1. GeMgN₂ in R-3m: GGA-PBE a 2.992 angstrom, c 15.03 angstrom, crystal density 5.341 g/cm3, nearest-neighbor distance averaged over all atoms 2.098 angstrom, smallest first-neighbour distance of nitrogen 2.060 angstrom, maximum distance from N to its first-shell neighbors 2.213 angstrom [expt.: GeMgN2 (Pna21): density 4.41 g/cm³ (X-ray density, X-ray powder diffraction)]
2. ordered Zr₀.₅Ti₀.₅Se₂, two-dimensional structure: GGA-PBEsol a 3.599 angstrom, b lattice parameter 6.223 angstrom, nearest-neighbor distance averaged over all atoms 2.575 angstrom, height difference Δz between the highest and lowest atoms 3.203 angstrom, smallest first-neighbour distance of selenium 2.559 angstrom, maximum distance from Se to its first-shell neighbors 2.655 angstrom